DFT results

monoclinic LaAuSe₂ (C2/m) by r²SCAN+D3(BJ) -> low-frequency dielectric constant 15
cubic Ba₂TlVO₆ (Fm3̄m) by SevenNet-l3i5 (machine-learned potential) -> lowest zone-center optical phonon frequency (negative if imaginary) -44.73 cm⁻¹
orthorhombic BaLaAgS₃ (Cmcm), +3% [001] uniaxial strain, lateral dimensions fixed by DFT (PBEsol) -> calculated energy gap 1.7 eV
Mg2Sc2Ag3 (R-3m) by DFT (PBEsol) (remark: without LO-TO splitting) -> highest Γ-point phonon frequency 273 cm⁻¹